Calculated properties

With r2SCAN, we obtain for interstitial As in rhombohedral LaAlO3 (R-3c) (remark: the guest may have taken a host atom's site) a shortest As–O bond length, q = +5 of 1.75 Å and a shortest As–Al bond length, q = -3 of 2.21 Å.